With SevenNet-0 (machine-learned potential), we obtain for Mg3NiC4 (space group Immm) (remark: doubtful: it relaxed to a cell whose proportions differ from the given one's by over 8%) a mean atomic volume of 10.6 Å3/atom.
With PET-OMAD-S+D3(BJ) (machine-learned potential), we obtain for SbAsI6 (space group R3) an enthalpy of formation of -0.64 eV/atom.